Computed values

TaIrSi (space group F$\bar{4}$3m), substitutional aluminum on the silicon site, 1 of 16 replaced | r2SCAN | a-axis length 5.923 Å | avg. dopant–NN distance (4 neighbors) 2.597 Å | relative change in volume per atom 0.300 %
HfRuSi (100) surface (space group Pnma), 12.7 Å slab | HSE06 | calculated electronic band gap 0.00 eV
Hf2Zr3Se4Te6 (space group Cm) | r2SCAN | electronic density of states near the Fermi level (within about 0.4 eV) 0.204 states/eV per atom
CoTi$_2$S$_4$ (100) surface (space group C2/m), 16.4 Å slab | r2SCAN (remark: doubtful) | E$_{surf}$ 1.96 J m-2